Computed values

Within HSE06, the Nb-H pair (Nb_Zr–Hᵢ) in monoclinic ZrO₂ (P2₁/c, #14) (lowest-energy configuration for each charge state) (remark: not checked against measurements) is found to have an Ω_rel at q = 0 of -2.7 Å³, a dE_f/dε for biaxial strain in the (001) plane, tension positive, q = 0 of -20 meV/% and a dE_f/dε (uniaxial stress ∥ [100], tensile ε > 0, q = 0) of 10 meV/%. Within HSEsol, the Mg-Mg pair (Mg_Si–Mg_Si) in alpha-quartz SiO₂ (lowest-energy configuration for each charge state) (remark: depends on the cell's size; not checked against measurements) is found to have a trace of the relaxation volume tensor for q = -1, EF at the VBM of 32.5 Å³ and a relaxation volume (charge state -1, electron reservoir at the CBM) of 15.8 Å³. Within HSE06, a vacancy of C next to a vacancy of Si in 4H-SiC (P63mc) (in its lowest form at each charge) (remark: the spin is unsure; not checked against measurements) is found to have an Ω_rel at q = 0 of -1.4 Å³, a dE_f/dε for biaxial strain in the (001) plane, tension positive, q = 0 of 10 meV/%, a strain derivative of the defect formation energy for uniaxial stress along [100] (tensile strain positive), charge state 0, minimum over defect orientations of -24 meV/% and a strain sensitivity of the defect formation energy under [100] uniaxial tensile stress, signed maximum over orientations (q = 0) of 59 meV/%. The Y-H pair (Y_Hf–Hᵢ) in baddeleyite-type HfO₂ (lowest-energy configuration for each charge state) was studied in HSEsol (remark: the pair may not be bound; not checked against measurements), where its trace of the relaxation volume tensor for q = -2, EF at the VBM equals 13.2 Å³, its relaxation volume (charge state -2, electron reservoir at the CBM) equals 9.6 Å³, its change in formation energy per unit tensile biaxial strain in the (001) plane for charge state -2 with the Fermi level at the valence band maximum equals -180 meV/% and its rate of change of formation energy with axial tensile strain, stress applied along [100] only, charge -2, electron chemical potential at the valence band maximum equals -157 meV/%. Within DD-r²SCAN, the In-S pair (In_Ge–S_Ge) in Ge (lowest-energy configuration for each charge state) is found to have a trace of the relaxation volume tensor for q = +1, EF at the VBM of 11.6 Å³, a relaxation volume (charge state +1, electron reservoir at the CBM) of 19.3 Å³, a change in formation energy per unit tensile biaxial strain in the (001) plane for charge state +1 with the Fermi level at the valence band maximum of -69 meV/%, a strain sensitivity of the defect formation energy under [110] uniaxial tensile stress, signed minimum over orientations (q = +1, Fermi level at VBM) of -39 meV/% and a max ∂E_form/∂ε for [110] uniaxial stress, tension positive, maximum taken over orientations, charge state q = +1, εF = VBM of -29 meV/%. N on As's site next to a vacancy of As in zinc-blende AlAs (F-43m) (in the lowest form on its migration path) was studied in PBEsol (remark: not checked against measurements), where its trace of the relaxation volume tensor for q = -1, EF at the VBM equals -60.0 Å³ and its relaxation volume (charge state -1, electron reservoir at the CBM) equals -56.3 Å³. Within r2SCAN, the Ca-Zn pair (Ca_Al–Zn_Al) in AlN (lowest-energy configuration for each charge state) (remark: not checked against measurements) is found to have a trace of the relaxation volume tensor for q = -1, EF at the VBM of 15.4 Å³, a relaxation volume (charge state -1, electron reservoir at the CBM) of 8.7 Å³, a change in formation energy per unit tensile biaxial strain in the (001) plane for charge state -1 with the Fermi level at the valence band maximum of -471 meV/% and a rate of change of formation energy with axial tensile strain, stress applied along [100] only, charge -1, electron chemical potential at the valence band maximum of -168 meV/%. Within DD-r²SCAN, the Hf-N pair (Hf_Ga–N_O) in β-Ga₂O₃ (C2/m, #12) (lowest-energy configuration for each charge state) (remark: the pair may not be bound; not checked against measurements) is found to have a trace of the relaxation volume tensor for q = +1, EF at the VBM of 10.3 Å³ and a relaxation volume (charge state +1, electron reservoir at the CBM) of 17.5 Å³. Within r2SCAN, P trapped at a vacancy of Ti in Ti2AlC (P63/mmc) (P next to 5 Ti and 7 Al, one Al atom moved from its own site to a site of Ti) (remark: rough, from a coarse k-mesh) is found to have a defect relaxation volume of -7.4 Å³. The Te-vacancy pair (Te_As–V_As) in GaAs (in the energetically most favorable arrangement on its migration route) was studied in PBEsol (remark: a rival form or path lies close; the same calculation in r2SCAN missed its lab check), where its trace of the relaxation volume tensor for q = -2, EF at the VBM equals -4.8 Å³ and its relaxation volume (charge state -2, electron reservoir at the CBM) equals -39.0 Å³. The Fe-vacancy pair (Fe_Ga–V_Ga) in GaN (lowest-energy configuration for each charge state) was studied in r2SCAN (remark: the spin is unsure; not checked against measurements), where its Ω_rel at q = 0 equals 2.1 Å³, its dE_f/dε for biaxial strain in the (001) plane, tension positive, q = 0 equals -53 meV/%, its strain derivative of the defect formation energy for uniaxial stress along [100] (tensile strain positive), charge state 0, minimum over defect orientations equals -21 meV/% and its strain sensitivity of the defect formation energy under [100] uniaxial tensile stress, signed maximum over orientations (q = 0) equals -11 meV/%. Within r2SCAN, S interstitial migration in Ta₂N (P3̄1m, #162) (at the rate-limiting saddle point for three-dimensional migration, S adjacent to 6 Ta and 1 N, host N shifted off the lattice sites, while at equilibrium S replaces one N and pushes it out) (remark: rough, from a coarse k-mesh) is found to have a defect relaxation volume of 19.5 Å³.